DFT results

The reaction Cl* + PH3 → PH2* + HCl on Si(100)-(2×1):Cl with one Cl per dimer atom (surface cell area 1.18 nm²) was studied in ωB97M-V//r2SCAN+rVV10 (remark: not checked against measurements), where its reaction energy between isolated reactants and isolated products equals 0.46 eV.

Within r2SCAN+rVV10//rev-vdW-DF2, the reaction CH2CC* + O* → CHCC* + OH* on the Ir(211) surface (remark: not checked against measurements) is found to have a reaction energy E_rxn, non-interacting separate adsorbates of 0.58 eV.

The reaction Ru(C6H6)(chd) → C12H13Ru* + H* (by C-H scission; Ru(C6H6)(chd) = (benzene)(1,3-cyclohexadiene)ruthenium) at a full inhibitor layer of aniline (bound by aniline → C6H6N* + ½ H2; 1.9 per nm²), less one molecule per cell, on clean Ru(0001) surface (surface cell area 1.57 nm²) was studied in r2SCAN+rVV10 (remark: not checked against measurements), where its reaction energy to the adsorbed products, relative to the separated reactants equals -2.76 eV.

Within rev-vdW-DF2//r2SCAN+rVV10, the reaction Ru(tmm)(CO)3 → Ru(tmm)(CO)2* + CO (Ru(tmm)(CO)3 = tricarbonyl(trimethylenemethane)ruthenium) at a full inhibitor layer of trimethoxy(propyl)silane (bound by Si(nPr)(OMe)3 + H* → SiC5H13O2* + CH4O; 2.8 per nm²), less one molecule per cell, on amorphous SiO2 with 4.1 OH per 100 Å² of surface (surface cell area 1.45 nm²) (remark: not checked against measurements; one patch of a glass that a learned potential made; the slab has a lower form) is found to have a reaction energy to the adsorbed products, relative to the separated reactants of 0.83 eV.

The etch step *TaCl3 + *Cl → TaCl4(g) (the Ta is an adatom, and takes Cl from the terrace) on Ta(110) with a terrace Cl density of 3.3 per nm² (1.23 nm² supercell) was studied in rev-vdW-DF2//r2SCAN+rVV10 (remark: not checked against measurements), where its reaction energy to the adsorbed product in its most stable configuration found equals 0.35 eV.

the reaction MoCl* → Mo* + Cl* on Si-terminated tetragonal MoSi2(112) precovered with 7.3 Si per nm² (1.24 nm² cell) was studied in optB88-vdW//rev-vdW-DF2 (remark: this method puts whole depositions too far uphill; the surface itself rearranges; the layer rearranges into a higher form than its reference, and a lower one may exist; the layer rearranges into a lower form than its reference; the search may have missed a lower arrangement of the layer; the products may have a lower form, or attract), where its reaction energy E_rxn, non-interacting separate adsorbates equals 0.24 eV.

Within r2SCAN+rVV10//rev-vdW-DF2, cyclo[CH(SiCl2)CHCHCHCH]* -> cyclo[CH(SiCl)CHCHCHCH]* + Cl* on Si-terminated NbSi2(10-12) (remark: not checked against measurements) is found to have a reaction energy E_rxn, non-interacting separate adsorbates of -0.27 eV.

the reaction SiH2N(CH3)2* → SiHN(CH3)2* + H* on Si-terminated Mo3Si(110) was studied in RPBE//rev-vdW-DF2 (remark: not checked against measurements), where its reaction energy E_rxn, non-interacting separate adsorbates equals 0.46 eV.

The reaction N-H* + MoO2Br2 → N-MoO2Br* + HBr at a full inhibitor layer of acetylacetone (enol) (bound by Hacac + NH2* → C5H7O2* + NH3; 3.4 per nm²), less one molecule per cell, on amorphous Si3N4 surface with 4.3 NH2 nm⁻² and 4.3 NH nm⁻² (surface cell area 1.16 nm²) was studied in rev-vdW-DF2//r2SCAN+rVV10 (remark: not checked against measurements; its edge-sharing tetrahedra may be unusually reactive; one patch of a glass that a learned potential made; the slab has a lower form), where its reaction energy between isolated reactants and isolated products equals 0.68 eV.

Within RPBE//rev-vdW-DF2, the Langmuir–Hinshelwood step cyclo[C(CHC)CCHCHCH](a) + O(a) → cyclo[C(CHC)CCCHCH](a) + OH(a) over Rh(211) (remark: not checked against measurements) is found to have a reaction energy E_rxn, non-interacting separate adsorbates of 0.01 eV.

the reaction Mo(NH3)F2* → MoF2* + NH3* on Mo/N-terminated β-Mo2N(001) was studied in RPBE//rev-vdW-DF2 (remark: this method puts whole depositions too far uphill; the program warned about an electronic state), where its reaction energy E_rxn, non-interacting separate adsorbates equals 0.13 eV.

Within r2SCAN+rVV10, the reaction [C5H5N]H* + HfCl4 → [C5H5N]HfCl3* + HCl at a full inhibitor layer of pyridine (bound by pyridine + H* → C5H6N*; 1.4 per nm²) on amorphous TiO2 with 4.1 OH per 100 Å² of surface (surface cell area 1.46 nm²) (remark: not checked against measurements; one patch of a glass that a learned potential made; the reference layer relaxed to a lower form) is found to have a reaction energy between isolated reactants and isolated products of -1.14 eV.

the reaction Ti(NH2)(HI)I* → Ti(NH2)I* + HI* on N/Ti-terminated TiN(100) was studied in optB88-vdW//rev-vdW-DF2 (remark: this method puts whole depositions too far uphill), where its reaction energy E_rxn, non-interacting separate adsorbates equals 0.21 eV.

The reaction [C6H6N]* + MoO2Cl2 → Cl* + [C6H6N]MoO2Cl at a full inhibitor layer of aniline (bound by aniline + OH* → C6H6N* + H2O; 4.2 per nm²), less one molecule per cell, on amorphous HfO2 with 6.7 OH per 100 Å² of surface (surface cell area 1.19 nm²) was studied in r2SCAN+rVV10 (remark: not checked against measurements; in the adsorbed product the ligand only bridges to the surface; one patch of a glass that a learned potential made), where its reaction energy to the adsorbed products, relative to the separated reactants equals -0.33 eV.

the reaction NH2* → NH* + H* on Al/Co-terminated CoAl(110) was studied in RPBE//rev-vdW-DF2 (remark: not checked against measurements), where its reaction energy E_rxn, non-interacting separate adsorbates equals -0.46 eV.

the reaction Al(CH3)2* → Al(CH3)* + CH3* on Mo(110) was studied in rev-vdW-DF2 (remark: this method puts whole depositions too far uphill), where its reaction energy E_rxn, non-interacting separate adsorbates equals -0.70 eV.

Within HSE06-D3(BJ)//r2SCAN+rVV10, the reaction O-H* + Ru(tmm)(CO)3 → O-Ru(CO)3(tmm·H)* (Ru(tmm)(CO)3 = tricarbonyl(trimethylenemethane)ruthenium) on hydroxylated (-111) surface of monoclinic ZrO2, with 4.5 bridging OH groups per nm² (surface cell area 1.33 nm²) (remark: not checked against measurements) is found to have a reaction energy to the adsorbed products, relative to the separated reactants of -0.58 eV.

Within optB88-vdW//r2SCAN+rVV10, the reaction MoF6 → MoF5* + F* at a full inhibitor layer of aniline (bound by aniline → C6H6N* + ½ H2; 2.0 per nm²), less one molecule per cell, on clean W(110) surface (surface cell area 1.48 nm²) (remark: not checked against measurements; other bonds change too) is found to have a reaction energy to the adsorbed products, relative to the separated reactants of -5.12 eV.

the elementary step Ni(CH2CHCH2)* + H* ⟶ Ni* + CH3CHCH2* on Al/Ni-terminated NiAl(110) was studied in r2SCAN+rVV10//rev-vdW-DF2 (remark: this method puts whole depositions too far uphill), where its reaction energy E_rxn, non-interacting separate adsorbates equals 0.91 eV.

CH2CCCCH2_ads → CH2CC_ads + CH2C_ads on ScSi(010) (Sc/Si-term., c < a < b) was studied in r2SCAN+rVV10//rev-vdW-DF2 (remark: not checked against measurements), where its reaction energy E_rxn, non-interacting separate adsorbates equals 0.29 eV.

Within rev-vdW-DF2, the reaction CuO(Cp)* → Cu(Cp)* + O* on Cu(111) (remark: this method puts whole depositions too far uphill) is found to have a reaction energy E_rxn, non-interacting separate adsorbates of 0.03 eV.

Within optB88-vdW//r2SCAN+rVV10, the reaction MoO2Cl2 → MoO2Cl* + Cl* at a full inhibitor layer of 3-hexyne (bound by hexyne → C6H9* + ½ H2; 3.0 per nm²) on clean Pt(111) surface (surface cell area 1.67 nm²) (remark: not checked against measurements) is found to have a reaction energy to the adsorbed products, relative to the separated reactants of 1.16 eV.

Within r2SCAN+rVV10//rev-vdW-DF2, the surface reaction Si2Cl6(ad) → 2 SiCl3(ad) on the Si-terminated (011) face of IrSi (lattice constants b < a < c) (remark: not checked against measurements) is found to have a reaction energy E_rxn, non-interacting separate adsorbates of -2.87 eV.

The ligand transfer F* + AlCl(CH3)2 → CH3* + AlFCl(CH3), which hands CH3 to a top Al atom (originally bonded to 3 O and 3 F) on fluorinated (0001)-oriented alpha-phase Al2O3, fluorine areal density 15.3×10¹⁴ cm⁻² (1.37 nm² supercell) was studied in HSE06-D3(BJ)//r2SCAN+rVV10 (remark: not checked against measurements; a surface atom is also pulled from its site; the product has a lower form), where its ΔE (separated reactants → separated products) equals 2.26 eV and its desorption energy of the gaseous reaction product equals 1.76 eV.

Within optB88-vdW//rev-vdW-DF2, the reaction SiClF2(a) → SiClF(a) + F(a) on δ-Ni2Si(100), Ni termination, b < a < c axis convention (remark: not checked against measurements) is found to have a reaction energy E_rxn, non-interacting separate adsorbates of 0.81 eV.

The reaction Si-CH3 + H2O → Si-OH + CH4 of one molecule with one Si-CH3 bond in amorphous porous organosilicate (SiCOH) with a 2:3 molar ratio of methyl groups to silicon (Si27C18O45H54 structural model) (lowest obtained in a survey of bonds of the same type) was studied in PBE0-D3(BJ) on r2SCAN+rVV10 geometries (remark: the same calculation in r2SCAN+rVV10 missed its lab check on reaction energies; the glass is a bond-switching model), where its E(reacted glass) + E(gas-phase by-product) − E(pristine glass) − E(gas-phase reactant) equals -1.17 eV.

The etch step *AgBr + *Br → AgBr2(g) (the Ag is an adatom, and takes Br from the terrace) on Ag(111) with a terrace Br density of 0.9 per nm² (1.15 nm² supercell) was studied in r2SCAN+rVV10 (remark: not checked against measurements; the open-shell product is less sure), where its ΔE_rxn (to separated products) equals 3.82 eV, its desorption energy of the gaseous reaction product equals 3.84 eV and its desorption energy of the gas-phase product from its most stable adsorbed configuration found equals 3.93 eV.

the reaction cyclo[CCHCHCHCH]* → CHCHCHCHC* on Si-terminated C54-TiSi2(111) was studied in optB88-vdW//rev-vdW-DF2 (remark: not checked against measurements; the surface itself rearranges), where its reaction energy E_rxn, non-interacting separate adsorbates equals -0.12 eV.

the reaction Al(hfac)Cl2* → AlCl2* + hfac* on Al-terminated θ-CuAl2(001) (hfac: hexafluoroacetylacetonate) was studied in r2SCAN+rVV10//rev-vdW-DF2 (remark: this method puts whole depositions too far uphill; the surface itself rearranges), where its reaction energy E_rxn, non-interacting separate adsorbates equals 0.07 eV.

the surface reaction NH3(ads) + O(ads) → NH2(ads) + OH(ads) on Ni/Si-terminated NiSi(111) was studied in RPBE//rev-vdW-DF2 (remark: not checked against measurements), where its reaction energy E_rxn, non-interacting separate adsorbates equals -0.14 eV.

Within r2SCAN+rVV10//rev-vdW-DF2, the reaction CoCp(CO)* → Co(Cp)* + CO* on Co/Si-terminated CoSi2(110) (remark: this method puts whole depositions too far uphill) is found to have a reaction energy E_rxn, non-interacting separate adsorbates of -0.50 eV.

the RuCl4* + AlH2* → AlH2Cl* + RuCl3* step on the (100) surface of RuAl with Al termination was studied in optB88-vdW//rev-vdW-DF2 (remark: this method puts whole depositions too far uphill; a bond is so stretched that an adsorbate may be little more than its pieces), where its reaction energy E_rxn, non-interacting separate adsorbates equals -0.46 eV.